DFT results

SnSi2Ge2 in Cm / DFT (LDA) (remark: doubtful: it includes the strain energy of another functional's geometry) / mixing energy relative to SnGe4 and SnSi4 in the C2/m structure 13.43 meV atom⁻¹